Within WC, Au1 In1 Ti1 in F-43m is found to have a formation energy of -0.25 eV per atom.
Within LDA, Ca2VI6 in P-31m is found to have a formation energy of -1.62 eV per atom.